{"formula": "hexagonal Cu3Sn", "sg": "#194", "xc": "LDA+SOC", "density of states within about 0.2 eV of the Fermi level [states/eV per atom]": 0.256}
{"formula": "orthorhombic NTaTi(100) surface", "sg": "#65", "case": "3.5 Å slab", "xc": "DFT (PBE)", "density of states within about 0.2 eV of the Fermi level [states/eV per atom]": 0.828}
{"formula": "cubic W (tungsten)", "sg": "#229", "case": "(110) surface plane, 8.9 Å slab", "xc": "rev-vdW-DF2", "density of states within about 0.2 eV of the Fermi level [states/eV per atom]": 0.709}
{"formula": "trigonal HfN2W(10-10) surface", "sg": "#164", "case": "10.1 Å slab", "xc": "DFT (PBEsol)", "density of states within about 0.2 eV of the Fermi level [states/eV per atom]": 0.334}
{"formula": "In3Y", "case": "(111)-oriented slab, with a thickness of about 10 Å", "xc": "r2SCAN+rVV10", "remark": "doubtful", "density of states within about 0.2 eV of the Fermi level [states/eV per atom]": 0.431}
{"formula": "tetragonal BaNiS2(100) surface", "sg": "#129", "case": "6.6 Å slab", "xc": "DFT (PBE)", "density of states within about 0.2 eV of the Fermi level [states/eV per atom]": 0.767}
{"formula": "rhombohedral AlAs2Sc(11-20) surface", "sg": "#166", "case": "5.7 Å slab", "xc": "DFT (PBEsol)", "density of states within about 0.2 eV of the Fermi level [states/eV per atom]": 0.514}
{"formula": "tetragonal AgAlCo(110) surface", "sg": "#107", "case": "12.2 Å slab", "xc": "r2SCAN meta-GGA", "density of states within about 0.2 eV of the Fermi level [states/eV per atom]": 0.506}
{"formula": "D022 TiAl3", "sg": "I4/mmm", "case": "(100) surface, 7.7 Å film", "xc": "DFT-LDA", "density of states within about 0.2 eV of the Fermi level [states/eV per atom]": 0.761}
{"formula": "Be2B (diberyllium boride)", "case": "(111)-oriented slab, about 11 Å thick, with manganese in place of the outermost beryllium", "xc": "RPBE", "density of states within about 0.2 eV of the Fermi level [states/eV per atom]": 0.514, "spin polarisation near the Fermi level [%]": -52.67, "largest spin moment on one atom [μB]": 3.138}
{"formula": "orthorhombic HgNa(001) surface", "sg": "#63", "case": "10.7 Å slab", "xc": "r2SCAN meta-GGA", "density of states within about 0.2 eV of the Fermi level [states/eV per atom]": 0.368}
{"formula": "Sc2SeTe2", "sg": "R-3m", "case": "sheet, 3 layers", "xc": "PBE+D3(BJ)", "density of states within about 0.2 eV of the Fermi level [states/eV per atom]": 0.113}
{"formula": "TiTaRe2", "sg": "Fm-3m", "xc": "DFT (PBE)", "density of states within about 0.2 eV of the Fermi level [states/eV per atom]": 0.526, "mean Fermi velocity [10⁵ m/s]": 6.329}
{"formula": "marcasite iron ditelluride(010) surface", "sg": "#58", "case": "15.4 Å slab", "xc": "DFT (PBEsol)", "density of states within about 0.2 eV of the Fermi level [states/eV per atom]": 0.620, "spin polarisation near the Fermi level [%]": -44.32, "largest spin moment on one atom [μB]": 1.463}
{"formula": "ε-Ag3Sn(001) surface", "sg": "#59", "case": "10.5 Å slab", "xc": "PBEsol+SOC", "density of states within about 0.2 eV of the Fermi level [states/eV per atom]": 0.306}
{"formula": "AuPt", "case": "(110)-oriented slab, ~12 Å thick ({100} of the parent cubic lattice), outermost Au replaced by Ag", "xc": "DFT (PBE)", "remark": "doubtful", "density of states within about 0.2 eV of the Fermi level [states/eV per atom]": 0.774}
{"formula": "InGaBi2", "sg": "P3m1", "xc": "DFT (PBEsol)", "density of states within about 0.2 eV of the Fermi level [states/eV per atom]": 0.100}
{"formula": "orthorhombic MoNb(010) surface", "sg": "#65", "case": "9.2 Å slab", "xc": "AM05", "density of states within about 0.2 eV of the Fermi level [states/eV per atom]": 0.901}
{"formula": "Fe2Ni3", "case": "(100)-oriented slab, ~7 Å thick ({211} of the parent cubic lattice), outermost Ni replaced by Pd", "xc": "DFT (PBE)", "density of states within about 0.2 eV of the Fermi level [states/eV per atom]": 1.050, "spin polarisation near the Fermi level [%]": -72.28, "largest spin moment on one atom [μB]": 2.917}
{"formula": "BaSrSi4", "sg": "I-4m2", "xc": "vdW-DF-cx", "density of states within about 0.2 eV of the Fermi level [states/eV per atom]": 0.287}
{"formula": "CdO2Zn", "case": "(110)-oriented slab, approximately 9 Å thick, {100} in cubic notation", "xc": "DFT (PBEsol)", "remark": "doubtful", "density of states within about 0.2 eV of the Fermi level [states/eV per atom]": 0.051}
{"formula": "orthorhombic HfMoSi(010) surface", "sg": "#62", "case": "3.5 Å slab", "xc": "DFT (PBEsol)", "density of states within about 0.2 eV of the Fermi level [states/eV per atom]": 0.804}
{"formula": "WP (tungsten phosphide)", "case": "(100)-oriented slab, about 8 Å thick, with antimony in place of the outermost phosphorus", "xc": "DFT (PBEsol)", "density of states within about 0.2 eV of the Fermi level [states/eV per atom]": 0.642}
{"formula": "tetragonal InBi (indium bismuthide)", "sg": "#129", "case": "(100) surface plane, 14.7 Å slab", "xc": "DFT (PBEsol)", "remark": "doubtful", "density of states within about 0.2 eV of the Fermi level [states/eV per atom]": 0.524}